First-principles data

PdNi3GeSi3 (space group Pm), at 4 GPa | DFT-PBEsol | calculated band gap 0.00 eV
BaCu2S2 (space group I4/mmm) | DFT (r2SCAN) (remark: without LO-TO splitting) | top optical phonon 297 cm⁻¹